At the transition-state theory on r2SCAN+rVV10 level, the reaction MoO2Cl2 → MoOCl2* + O* at a full inhibitor layer of acetylacetone (enol) (bound by Hacac → C5H7O2* + ½ H2; 2.5 per nm²) on bare Ru(0001) (1.57 nm² cell, gas at 10 Pa) (remark: not checked against measurements; the inhibitors move aside, over an unknown barrier; with estimated vibrations) shows a log10 of the prefactor of the reaction from the adsorbed state in s⁻¹ (400 °C) of 13.2 and a log10 of the rate constant of the reaction from the adsorbed state in s⁻¹ (400 °C) of 7.4.

According to transition-state theory on r2SCAN+rVV10, the reaction [C6H5S]* + HfCl4 → Cl* + [C6H5S]HfCl3 at a full inhibitor layer of benzenethiol (bound by PhSH + NH2* → C6H5S* + NH3; 3.4 per nm²), less one molecule per cell, on amorphous Si3N4 with 4.3×10¹⁴ cm⁻² NH2 and 4.3×10¹⁴ cm⁻² NH (1.16 nm² supercell, gas pressure 10 Pa) (remark: not checked against measurements; an unconfirmed saddle; its edge-sharing tetrahedra may be unusually reactive; one patch of a glass that a learned potential made; the slab has a lower form; with estimated vibrations) has a log10 of the prefactor of the reaction from the adsorbed state in s⁻¹ (250 °C) of 13.1 and a log10 of the rate constant of the reaction from the adsorbed state in s⁻¹ (250 °C) of -5.4.

According to transition-state theory on r2SCAN+rVV10, the reaction Hf(NMe2)4 → Hf(NMe2)3* + NMe2* (Hf(NMe2)4 = tetrakis(dimethylamido)hafnium) at a full inhibitor layer of trimethoxy(propyl)silane (bound by Si(nPr)(OMe)3 → SiC5H13O2* + CH2O* + ½ H2; 2.0 per nm²) on clean W(110) surface (1.48 nm² supercell, gas pressure 10 Pa) (remark: not checked against measurements; the inhibitors move aside, over an unknown barrier; with estimated vibrations) has a log10 of the prefactor of the reaction from the adsorbed state in s⁻¹ (250 °C) of 8.2 and a log10 of the rate constant of the reaction from the adsorbed state in s⁻¹ (250 °C) of -7.4.